First-principles data

At the r²SCAN level, IrAl (CsCl prototype), Σ5 (310)[001] symmetric tilt GB, Ta on Ir site (lowest-energy site, one solute atom per 0.85 nm²) shows a nearest Al neighbour distance from the Ta solute of 2.72 Å, a nearest Ir neighbour distance from the Ta solute of 2.77 Å, a Bader charge of solute Ta of 0.54 e, a local magnetic moment of the Ta solute from Hirshfeld analysis of 0.33 μ_B and a tantalum solute atomic volume from Voronoi analysis of 16.6 Å3.